DFT results

Q: What does DFT (r2SCAN) give for Zn3Hg3S4Te2 (space group P3m1)?
A: The volume is 25.6 Å³/atom.

Task: estimate the DFT-PBEsol result for Au3Cu (space group Pmmn, No. 59) ((001) plane strained biaxially by -1.6%).
Answer: density of states within about 0.2 eV of the Fermi level 0.303 states/eV per atom, energy relative to the unstrained cell 5.542 meV/atom and mean in-plane stress, positive in tension -3.343 GPa

Task: estimate the hybrid DFT (HSE06) result for ScMnGe (space group P4/nmm, No. 129) (remark: doubtful: it includes the strain energy of another functional's geometry).
Answer: formation energy -0.47 eV/atom

Q: What does MACE-MPA-0 (machine-learned potential) give for Hf2TiRu (space group P4/mmm, No. 123)?
A: The lowest optical phonon at the zone centre (negative if imaginary) is 78.56 cm⁻¹.

Task: estimate the DFT (r2SCAN) result for VZrCN (space group R3m, No. 160) (uniaxial [0001] strain of +1%).
Answer: lattice constant a 3.112 Å, lattice constant c 15.32 Å, density 6.522 g/cm³, mean distance to the nearest neighbour 2.165 Å, shortest distance from V to its first shell of neighbours 2.105 Å and longest distance from V to its first shell of neighbours 2.179 Å

Task: estimate the r2SCAN+rVV10 result for Hf2SnS5Se (space group P3m1, No. 156).
Answer: volume 23.0 Å³/atom

Q: What does MACE-MPA-0 (machine-learned potential) give for Ba4Ni (space group Fdd2, No. 43)?
A: The formation energy is 0.00 eV/atom.

Task: estimate the DFT-PBEsol result for AuAlSTe (space group I212121, No. 24).
Answer: density 6.452 g/cm³, mean distance to the nearest neighbour 2.434 Å, lattice constant a 5.855 Å, lattice constant b 5.939 Å, lattice constant c 11.36 Å and mean distance from the Au site to its 4 nearest neighbours 2.612 Å

Q: What does optPBE-vdW give for YCuGe (space group P-6m2, No. 187)?
A: The density of states within about 0.2 eV of the Fermi level is 0.602 states/eV per atom and the mean Fermi velocity is 4.627 10⁵ m/s.

Task: estimate the SG4 result for KTaSe2 (space group P63/mmc).
Answer: volume 22.0 Å³/atom

Q: What does DFT (LDA) give for TaP (space group I41md) (-0.8% uniaxial strain along [110])?
A: The volume is 15.1 Å³/atom.

Q: What does N12 give for Ba2TiNbO6 (space group P4/mmm)?
A: The volume is 13.0 Å³/atom.